First-principles data

[PBEsol] HfNi2Si2 in I4/mmm, substitutional Mn impurity at the Ni site, 1/10 substitution: substitution energy = 0.75 eV
[r2SCAN+rVV10] ScVO4 in Cmcm, Sn substituting for V, 1 in 6: substitution energy = 6.61 eV